At the HSE06 hybrid DFT level, a nitrogen–nitrogen defect pair (N_i–N_i) in alpha-GaN (charge +1, spin 1/2, about C1 symmetry, nucleus: Ga with 4 N at 1.93 to 1.94 Å, 2.72 Å from the atom with the most spin) (remark: the isotropic part lacks core polarization) shows a ⁶⁹Ga isotropic hyperfine coupling of 53.1 MHz and a b(⁶⁹Ga) (axial hf term, A∥ = a + 2b) of 3.74 MHz.